First-principles data

With r2SCAN ΔSCF on r2SCAN+rVV10 geometries, we obtain for a Cl atom (in CH3AlCl; bonded to Al, and to Hf of the surface; accepting an H bond from O) of the adsorbed product of the step O-H* + AlMe2Cl → O-AlMeCl* + CH4 on hydroxylated monoclinic HfO2(001), with 7.6 bridging OH per nm² (coverage 0.95 per nm²) (remark: not checked against measurements; the product may have lower forms) an E$_{B}$(Cl 2p3/2) minus E$_{B}$ of Cl bonded to Al in gaseous AlMe2Cl of -1.72 eV, an initial-state part of the Cl 2p3/2 shift (relative to Cl bonded to Al in gaseous AlMe2Cl) of -0.20 eV and a final-state (screening) part of the Cl 2p3/2 shift (relative to Cl bonded to Al in gaseous AlMe2Cl) of -1.52 eV.
With HSE06 ΔSCF on r2SCAN+rVV10 geometries, we obtain for a Cl atom (bonded to Zr, and to Si of the surface; one of 2 alike) of intact adsorbed ZrCl4 on bare Si0.5Ge0.5(100), with buckled dimers (p(2×2)) (coverage 0.82 per nm²) (remark: not checked against measurements; one random arrangement of the alloy) a Cl 2p3/2 XPS chemical shift referenced to the Cl atom bonded to Zr in the free ZrCl$_{4}$ molecule of -1.43 eV.